Simulation summary

NiCuAl [Cmcm], (010) biaxial strain, ε = -1.2% by DFT-r2SCAN → longest distance from Ni to its first shell of neighbours 3.029 Å, strain normal to the (010) plane 0.927 %
V2Co3Ni [Cmmm], external pressure of 2.5 GPa by DFT-r2SCAN → longest distance from Ni to its first shell of neighbours 2.474 Å, change in volume -0.952 %
NbNi4Ga [C2/m], +2% biaxial strain in the (010) plane by DFT-r2SCAN → longest distance from Ni to its first shell of neighbours 2.807 Å, strain normal to the (010) plane -2.935 %
Ta4NiIr7 [C2/m], (001) biaxial strain, ε = -1% by DFT-r2SCAN → longest distance from Ni to its first shell of neighbours 2.748 Å, strain normal to the (001) plane 0.956 %
MgHg3RhNi [C2/m], external pressure of 8 GPa by DFT-r2SCAN → longest distance from Ni to its first shell of neighbours 2.863 Å, change in volume -7.011 %
NbNi2 [Immm], (001) biaxial strain, ε = +3.6% by DFT-r2SCAN → longest distance from Ni to its first shell of neighbours 2.905 Å, strain normal to the (001) plane -2.622 %
Co2NiSi3P6 [C2], (010) biaxial strain, ε = +2.4% by DFT-r2SCAN → longest distance from Ni to its first shell of neighbours 2.206 Å, strain normal to the (010) plane -2.948 %